{"compound": "Zr8ZnN4", "space_group": "No. 2", "system": "neutral Zr vacancy (V_Zr) (site 1 of 2), calculated in a cell of 26 atoms", "method": "r²SCAN", "average outward breathing displacement of the defect's nearest neighbours [Å]": 0.017, "maximum host-atom displacement [Å]": 0.118}
{"compound": "ordered Si0.5Ge0.5C", "space_group": "No. 31", "method": "HSE12", "calculated E_g [eV]": 3.10}
{"compound": "Nb5Mo4", "space_group": "No. 164", "method": "PET-MAD-S 1.6 (machine-learned potential)", "remark": "without LO-TO splitting", "highest phonon wavenumber at q = 0 (without LO–TO splitting) [cm⁻¹]": 202}
{"compound": "TiCr6P4", "space_group": "No. 187", "method": "HSE06", "electronic density of states near the Fermi level (within about 0.4 eV) [states/eV per atom]": 0.553}